DFT results

According to r2SCAN, the complex formed by the Cu interstitial and a Si atom occupying a Hf lattice site (Cu_i–Si_Hf) in monoclinic hafnium oxide (charge +1, atom: Si with 5 O at 1.67 to 1.89 Å and 1 Cu at 2.34 Å, part of the defect) has a ground-state partial charge on silicon from Bader analysis of 3.11 e.

According to r2SCAN, an O atom (bonded to 2 In and 1 Zn at 1.96 to 2.08 Å) in amorphous In-Ga-Zn oxide (In:Ga:Zn = 2:3:1) (defect-free, quenched sample 7) (remark: such values missed their lab check; a learned potential made the glass) has a NQCC C_Q for ¹⁷O of 4.80 MHz and an electric field gradient asymmetry parameter of 0.53.

At the ωB97X-D3(BJ) level, the transition state of the gas-phase reaction HfCp2Cl2 + Si(NH2)4 → Hf(NH2)CpCl2 + Si(NH2)3(cyclo[CHCHCHCHCH]) (singlet path; second reactant: a molecular model of an amino group; surface modeled: silicon nitride) (remark: another of the model's groups binds in the highest saddle, which may lie too low) shows a magnitude of the imaginary vibrational frequency of 142 cm-1, a hafnium–silicon interatomic distance for the additional bond joining the reactants of 2.95 Å, a Mayer bond order (MBO) of the additional Hf–Si bond linking the reactants of 0.15, a hafnium–nitrogen interatomic distance for the additional bond joining the reactants of 2.32 Å, a Mayer bond order (MBO) of the additional Hf–N bond linking the reactants of 0.56 and a sum of Hirshfeld charges on the atoms of the first reactant of -0.20 e.

According to transition-state theory on PBEsol, a lone Nb adatom at a step of V(110) whose edge runs along a close-packed row (remark: the same calculation in r2SCAN+rVV10 missed its lab check on barriers) has a per-path rate constant for adatom hopping on the terrace at 25 °C of 8.5e+09 s⁻¹, a per-path rate constant for adatom hopping on the terrace at 100 °C of 2.5e+10 s⁻¹ and a per-path rate constant for adatom hopping on the terrace at 250 °C of 8.8e+10 s⁻¹.

According to HSE06, a substitutional nitrogen impurity (N_O) in an amorphous oxide of Ga and Zn in the atomic ratio 5:1 (mean over 11 sites with 3 Ga around the defect's anion, Fermi level at the conduction band minimum, against ½N2 and ½O2) (remark: a learned potential made the glass; not checked against measurements, and a related check on crystals missed; a single hole may be bound too weakly) has an E_f (q = 0) of 4.61 eV.

At the DD-r²SCAN level, the complex formed by substitutional Bi and substitutional As (Bi_Ge–As_Ge) in diamond-cubic germanium (net spin 0 μB at charge +2 and 1 μB at charge +1) (remark: one charge is never the lowest (negative U); the pair isn't bound at some charges; from an extrapolated curve; such values missed their lab check) shows a relaxation energy in charge state +1, from the equilibrium geometry of charge state +2 of 0.08 eV and a mean number of phonons emitted (Huang–Rhys factor) on relaxing in charge state +1 from the charge +2 geometry of 8.4.

According to r2SCAN, an added Ir atom in nickel disilicide (NiSi2) [No. 225] (having taken the site of one Ni, which it pushed off) has an Ir Bader charge of -2.28 e, an Ir site moment, m(Ir) of 0 μ_B, a relaxation volume of 12.4 Å³, a closest Ir-Si contact of 2.42 Å and a closest Ir-Ni contact of 2.81 Å.

According to r²SCAN+rVV10 on rev-vdW-DF2 geometries, an ordered monolayer of the silanetriol C4H12O3Si (O-H* + R-Si(OH)3 → O-Si(OH)2R* + H2O, R = butyl) on 4H-SiC(0001), with one OH on each top Si atom (4.07 molecules per nm², 1 per cell) (remark: not checked against measurements; on the hexagonally stacked one of this polytype's two terraces; the silanes aren't cross-linked) has an average reaction energy per adsorbate (uncoated surface and gas as reference, negative = favourable) of -0.72 eV.

At the HISS level, a Ga vacancy near the interface of Si3N4 on polar Al0.25Ga0.75N (3.9 Å into the Al0.25Ga0.75N from interface 2, the N face, (000-1), of Al0.25Ga0.75N against Si3N4, at a site bonded to 4 N, Fermi level at the VBM of Al0.25Ga0.75N, against α-Ga) (remark: one site in one model; a nearby site is lower; a lower state of another sort isn't counted; a hybrid's energy for a metal is a doubtful reference; not checked against measurements) shows an E_f (q = -1) of 9.78 eV.

According to r2SCAN, an O atom (bonded to 3 In and 1 Zn; 3.27 Å from the defect) at an O vacancy with one H 3.4 Å away (charge -1; as H on metal; the missing O was bonded to 3 In and 1 Zn; the metals nearest to the vacant site are Zn at 1.6 Å, In at 1.9 Å, In at 1.9 Å, In at 2.8 Å and In at 3.4 Å) in amorphous In-Zn oxide (In:Zn = 1:1) (remark: not checked against measurements; a learned potential made the glass; it may ionize in a larger cell; metals trap two of the electrons, and in HSE06 such forms are almost never as stable as charge +1; without the cell's charged background, about 0.2 eV higher per unit of positive charge; with the core hole its sign may differ) has an initial-state contribution to the O 1s binding energy shift from the average over O atoms in the defect-free film of 0.02 eV and a defect-induced initial-state shift in the O 1s binding energy of the same atom of 0.00 eV.

According to r²SCAN+rVV10 on rev-vdW-DF2 geometries, an ordered monolayer of the sulfonic acid C4H10O3S (R-SO3H → RSO3* + ½ H2, R = butyl) on pristine (100) face of TiN (4.48 molecules per nm², 2 per cell) (remark: not checked against measurements) has an average reaction energy per adsorbate (uncoated surface and gas as reference, negative = favourable) of -3.19 eV and a bare-substrate work function of 2.79 eV.

According to rev-vdW-DF2, the reaction RhF6* + H* → RhF5* + HF* on Si-terminated MnP-type RhSi(011) (axes b < a < c) precovered with 12.6 H per nm² (1.58 nm² cell) (remark: this method missed its lab check on clean surfaces' barriers; the layer rearranges into a higher form than its reference, and a lower one may exist; only an estimate, as no saddle converged; the clean surface's value is doubtful) has a change in transition-state energy from the clean surface, with both energies relative to the gas of 1.56 eV.